SrScAgTe$_3$ [P2$_1$/m, No. 11] / r²SCAN / average electron effective mass 0.51 mₑ
Sn2S3Se [Cm], sheet, 2 layers / PBEsol+D3 (remark: doubtful) / average electron effective mass 0.36 mₑ